According to OFR2, SrMg2PtIn (space group I4mm) has a volume of 24 Å³ per atom.

At the HSE level, AuTiHf (space group #129) shows a volume of 19 Å³ per atom.

At the PET-OMAD-S (machine-learned potential) level, barium hafnium sulfide (BaHfS₃) (space group #12) shows a volume of 25 Å³ per atom.

According to GGA-PBEsol, ordered Mg₀.₄Zn₀.₆Se₀.₈Te₀.₂ (space group #160) (ε_[11̄00] = -2.4%, uniaxial) has a volume of 25 Å³ per atom.

At the r2SCAN+D3(BJ) level, aluminium monotelluride (AlTe) (space group #160) (at 1.5 GPa) shows a volume of 30 Å³ per atom.

At the GGA-PBEsol level, CuGe₂Te₃ (space group #44) shows a volume of 24 Å³ per atom.

According to GGA-PBEsol, YScSe₃ (space group #11) has a volume of 26 Å³ per atom.

According to HSEsol, TlNa₂PO₄ (space group #121) has a volume of 14 Å³ per atom.

At the optPBE-vdW level, MgZn2S3 (space group P3m1) (+1% biaxial strain in the (0001) plane) shows a volume of 22 Å³ per atom.

At the r2SCAN-L level, NiIrZrCd (space group #216) shows a volume of 17 Å³ per atom.

According to OFR2, iron palladium (FePd) (space group #141) ((001) biaxial strain, ε = +1%) has a volume of 13 Å³ per atom.

According to optB86b-vdW, In₄GaP₄Bi (space group #44) has a volume of 27 Å³ per atom.